{"formula": "Bi_3 cluster on the clean InP(110) surface", "case": "lowest-energy 2D structure, lying flat", "xc": "r2SCAN+rVV10", "smallest Bi-Bi separation within the cluster [Å]": 3.01, "d_min(P_surf) [Å]": 2.61, "Q_Bader of the cluster [e]": 0.29, "net spin magnetization of the cluster by Hirshfeld partitioning [μ_B]": 0.9, "adhesion energy relative to the free cluster frozen in its supported geometry (positive = bound) [eV]": 3.72}
{"formula": "Bi_4 cluster on monolayer MoSe2", "case": "lowest-energy 2D structure, lying flat", "xc": "r2SCAN+rVV10", "remark": "the flat form isn't level", "smallest Bi-Bi separation within the cluster [Å]": 2.93, "d_min(Se_surf) [Å]": 3.53, "Q_Bader of the cluster [e]": 0.19, "net spin magnetization of the cluster by Hirshfeld partitioning [μ_B]": 0.2, "adhesion energy relative to the free cluster frozen in its supported geometry (positive = bound) [eV]": 0.80}
{"formula": "a 5-atom Bi cluster on Al(111)", "case": "lowest heaped or upright form", "xc": "r2SCAN+rVV10", "smallest Bi-Bi separation within the cluster [Å]": 3.01, "d_min(Al_surf) [Å]": 2.78, "net spin magnetization of the cluster by Hirshfeld partitioning [μ_B]": 0.0, "adhesion energy relative to the free cluster frozen in its supported geometry (positive = bound) [eV]": 7.24}
{"formula": "a 2-atom Bi cluster on Ag(111)", "case": "lowest flat-lying form", "xc": "r2SCAN+rVV10", "smallest Bi-Bi separation within the cluster [Å]": 3.01, "d_min(Ag_surf) [Å]": 2.84, "Q_Bader of the cluster [e]": 0.18, "net spin magnetization of the cluster by Hirshfeld partitioning [μ_B]": 0.0, "adhesion energy relative to the free cluster frozen in its supported geometry (positive = bound) [eV]": 3.43}
{"formula": "a 2-atom Bi cluster on W(110), with half a layer of O in threefold hollows (2×1)", "case": "lowest flat-lying form", "xc": "r2SCAN+rVV10", "smallest Bi-Bi separation within the cluster [Å]": 3.05, "d_min(W_surf) [Å]": 2.83, "Q_Bader of the cluster [e]": 0.15, "net spin magnetization of the cluster by Hirshfeld partitioning [μ_B]": 0.0, "adhesion energy relative to the free cluster frozen in its supported geometry (positive = bound) [eV]": 4.12}
{"formula": "Bi_4 cluster on the clean GaAs(110) surface", "case": "most stable structure that is 3D or stands on the surface", "xc": "r2SCAN+rVV10", "smallest Bi-Bi separation within the cluster [Å]": 3.01, "d_min(As_surf) [Å]": 2.69, "Q_Bader of the cluster [e]": 0.36, "net spin magnetization of the cluster by Hirshfeld partitioning [μ_B]": 0.0, "adhesion energy relative to the free cluster frozen in its supported geometry (positive = bound) [eV]": 4.02}
{"formula": "Bi_4 cluster on the clean NiAl(110) surface", "case": "lowest-energy 2D structure, lying flat", "xc": "r2SCAN+rVV10", "smallest Bi-Bi separation within the cluster [Å]": 3.23, "d_min(Ni_surf) [Å]": 2.64, "Q_Bader of the cluster [e]": -0.38, "net spin magnetization of the cluster by Hirshfeld partitioning [μ_B]": 0.0, "adhesion energy relative to the free cluster frozen in its supported geometry (positive = bound) [eV]": 9.41}
{"formula": "Bi_3 on clean Ge(100)-p(2×2) with buckled dimers", "case": "most stable structure that is 3D or stands on the surface", "xc": "r2SCAN+rVV10", "smallest Bi-Bi separation within the cluster [Å]": 2.97, "d_min(Ge_surf) [Å]": 2.81, "Q_Bader of the cluster [e]": 0.32, "net spin magnetization of the cluster by Hirshfeld partitioning [μ_B]": 0.9, "adhesion energy relative to the free cluster frozen in its supported geometry (positive = bound) [eV]": 4.44}